First-principles data

| formula | space group | system | method | result |
|---|---|---|---|---|
| Sb$_2$AsS$_2$ | C2/m, monoclinic | Pt dopant on a Sb site (Pt$_{Sb}$) (3-fold site), 1 in 12 | HSE06+D3(BJ) | calculated largest eigenvalue gap in the neighborhood of the Fermi level 0.209 eV; calculated energy separation between the highest filled and lowest empty states 0.000 eV |
| Cd$_3$MgS$_2$Te$_2$ | Cm, monoclinic | (010)-oriented surface, 8.7 Å film | PBEsol | E$_{surf}$ 0.3 J/m2 |